Computed values

compound; space group; case; theory; remark; isotropic ¹⁷O hyperfine coupling a [MHz]; axial ¹⁷O hyperfine coupling b (A∥ = a + 2b) [MHz]; quadrupole coupling eQVzz/h of ¹⁷O [MHz]; net spin on the atom (in its Voronoi cell) [electrons]
monoclinic hafnium(IV) oxide; P21/c, no. 14; N atom occupying an O lattice site neighboring a N atom occupying an O lattice site, charge -1, spin 1/2, on the O site with 4 Hf at a mean 2.20 Å and the O site with 4 Hf at a mean 2.20 Å, about Ci symmetry, nucleus: O with 3 Hf at 2.04 to 2.15 Å, 2.97 Å from the atom with the most spin, mean of 2 alike; DD-PBE0 on HSE06 geometries; this charge is never the stable one; -2.25; -2.14; -0.71; 0.013